DFT results

## CaRe₂PAs (P3m1), pressurized to 4 GPa
LDA results
DOS within ~0.2 eV of EF: 0.500 states/eV per atom

## MnC₂O₆ (P2₁/c), in the ferromagnetic phase
r2SCAN+D3(BJ) results
magnetic moment: 0.3 μB per atom

## ilmenite-type MnSnO3 (R-3), at 3 GPa
PBE0 results
largest local spin magnetic moment μ_spin: 4.569 Bohr magnetons

## BaFe2ZrO6 (R3)
rigid-ion Morse (force field) results
stiffness matrix element C44: 55.85 GPa
Poisson's ratio (Voigt–Reuss–Hill average): 0.297
isotropic aggregate VP: 6.382 km s⁻¹
transverse elastic wave velocity in the polycrystal: 3.431 km s⁻¹
ΘD (elastic): 493.6 K

## MoV₃O₈ (Cm), pressurized to 3 GPa
LDA results
DOS within ~0.4 eV of EF: 0.423 states/eV per atom

## Sc₅InN₆ (P4/mmm)
PET-OMat-S+D3(BJ) (machine-learned potential) results
shear modulus (VRH average): 141.9 GPa
VRH-averaged elastic modulus E: 343.4 GPa
stiffness matrix element C11: 405.7 GPa
stiffness matrix element C12: 85.70 GPa
stiffness matrix element C13: 108.6 GPa
stiffness matrix element C33: 359.6 GPa

## ordered GaSe₀.₅S₀.₅ (R3m)
PBE+D3(BJ) results
softest optical mode frequency at q = 0 (negative if unstable): 63.30 cm-1

## GaB₂AsSb₂ (Imm2)
PET-OMAD-S+D3(BJ) (machine-learned potential) results
softest optical mode frequency at q = 0 (negative if unstable): 86.57 cm-1